First-principles data

compound & space group & system & method & result \\
\hline
InGaZnO4 & P2/m, monoclinic & Al-for-Ga substitution adjacent to an O self-interstitial, Ga and Zn ordered in rows, charge 0, on the O site with 1 Ga at 1.94 Å and 3 In at 2.21 to 2.23 Å, atom: O with 1 O at 1.45 Å, 1 Al at 1.83 Å and 1 In at 2.19 Å, part of the defect & r2SCAN & O Bader charge q (ground state) -0.80 e \\
third transition state in the aqueous cleavage of the Si-Si bond of SiH2(OH)-Si(SiH3)3 (a cluster model of silicon) by HF2⁻ & - & 3 further explicit waters, etchant at 1 mol/L, associative path; at this point: H transfer & B3LYP-D4/C-PCM & Si-Si bond distance (bond to the leaving group) 4.112 Å; magnitude of the imaginary wavenumber 1179 cm⁻¹ \\